{"compound": "wurtzite zinc(II) oxide", "space_group": "P63mc, #186", "system": "substitutional manganese impurity at the zinc site, charge state +1, 4 unpaired electrons", "method": "DFT (PBEsol)", "remark": "from a small supercell, whose images affect the defect strongly; sensitive to a small gap between the defect's levels", "Mn–O bond-stretching force constant (2 nearest O neighbours) [eV/Å²]": 6.9, "k_stretch(Mn–O) for the 3rd nearest O [eV/Å²]": 6.3, "spring constant along the line from manganese to the 4th closest oxygen atom [eV/Å²]": 4.8}